Calculated properties

Q: What does r²SCAN+rVV10 give for the reaction Si-H + H2 → Si-H + H2 of one molecule with one Si-H bond in amorphous SiCN:H dielectric whose H atomic fraction is 21% (represented by Si46N32C26H28) (at one 1.49 Å bond picked for a low transition state, with the attacked Si bonded to 1 H, 1 N and 2 C, and the leaving H to 1 Si, in the product) (remark: the glass is a bond-switching model)?
A: The distance of the molecule's attacking hydrogen atom from the attacked silicon atom is 1.49 angstrom.